Simulation summary

| compound | symmetry | case | method | remark | result |
|---|---|---|---|---|---|
| L12 AuCu3(3 1 1) surface | Pm-3m | 6.7 Å thick layer | DFT (r2SCAN) | - | nearest-neighbor distance averaged over all atoms 2.518 Å; film thickness (nucleus to nucleus) 5.453 Å; min. internuclear distance 2.457 Å |
| Pb5SnS6 | C2/m | neutral native tin interstitial, 36-atom cell, μi = μi(pure element) | MACE-MPA-0 (machine-learned potential) | - | formation energy E_f 2.30 eV |
| Pd3In(3 1 1) surface | Pm-3m | 7.2 Å thick layer | vdW-DF-C09 | doubtful: it includes the strain energy of another functional's geometry | E_surf 1.88 J m-2 |
| K2B4BiPO12 | P-1 | - | hybrid DFT (HSE06) | - | calculated energy gap 3.59 eV |
| CoAuSn6 | R-3 | - | HISS | - | density of states within about 0.4 eV of the Fermi energy 0.329 states/eV per atom |
| CrMoF6 | R-3 | molybdenum-site bismuth, 1 out of 4 | DFT (PBEsol) | - | density of states within about 0.4 eV of the Fermi energy 0.099 states/eV per atom; spin polarization near the Fermi level 97.93 %; total magnetization of the cell 21 Bohr magnetons; highest spin moment of any atom 2.692 Bohr magnetons |
| CaMgLa2(1 1 0) surface | P4/mmm | 14.1 Å thick layer | DFT (PBEsol) | - | E_surf 0.75 J m-2 |
| Ca4Al2N(1 1 0) surface | I4_1/amd | 5.1 Å thick layer | r²SCAN+D3(BJ)-ATM | - | calculated energy gap 0.00 eV |